{"formula": "AuAl", "case": "(100) film, about 13 Å thick, with Tl for the outermost Al", "xc": "DFT-PBE", "WF [eV]": 3.84}
{"formula": "NbWTe4", "case": "sheet", "xc": "DFT-PBEsol", "WF [eV]": 5.03}
{"formula": "Ti3HfCN3(11-20)", "sg": "R3m, No. 160", "case": "6.2 Å film", "xc": "DFT-r2SCAN", "WF [eV]": 3.35}
{"formula": "ordered Hf0.5Zr0.5(11-20)", "sg": "P-6m2, No. 187", "case": "9.6 Å film", "xc": "DFT-PBE", "WF [eV]": 3.16}
{"formula": "MoSi2-type FeAl2", "sg": "I4/mmm", "case": "(100) surface, 7.4 Å film", "xc": "DFT-PBE", "remark": "doubtful", "WF [eV]": 4.18}
{"formula": "WNbO4(010)", "sg": "Cmmm, No. 65", "case": "14.1 Å film", "xc": "DFT-PBEsol", "WF [eV]": 4.91}
{"formula": "ZrNi", "case": "slab cut parallel to the (010) plane, about 15 Å thick, with Hf for the outermost Zr", "xc": "DFT-PBE", "WF [eV]": 3.89}
{"formula": "Fe2CoNi", "sg": "P4/mmm", "case": "(110) surface, 3.6 Å film", "xc": "DFT-PBE", "WF [eV]": 4.67}
{"formula": "diiron boride(101)", "sg": "I4/mcm, No. 140", "case": "6.4 Å film", "xc": "DFT (LDA)", "WF [eV]": 4.30, "measured": "Fe2B (I4/mcm): work function 3.3 eV"}
{"formula": "Co2HfSi2(100)", "sg": "I4/mmm, No. 139", "case": "3.7 Å film", "xc": "DFT-PBEsol", "WF [eV]": 4.74}
{"formula": "W3GeSi5", "sg": "Fmm2", "case": "(010) surface, 6.9 Å film", "xc": "DFT (LDA)", "WF [eV]": 4.60}
{"formula": "WSi2", "case": "(001) film, about 12 Å thick", "xc": "PBE+SOC", "WF [eV]": 4.53}
{"formula": "ordered Ga0.25Al0.75(100)", "sg": "P21/m, No. 11", "case": "13.3 Å film", "xc": "PBEsol+D3(BJ)", "WF [eV]": 4.23}
{"formula": "NiAgCu2(100)", "sg": "I-4m2, No. 119", "case": "5.5 Å film", "xc": "DFT-PBEsol", "WF [eV]": 4.79}
{"formula": "CoNiAl2(001)", "sg": "P21, No. 4", "case": "13.7 Å film", "xc": "DFT-r2SCAN", "WF [eV]": 4.51}
{"formula": "Hf3Ge2(100)", "sg": "P4/mbm, No. 127", "case": "7.1 Å film", "xc": "DFT-r2SCAN", "WF [eV]": 3.91}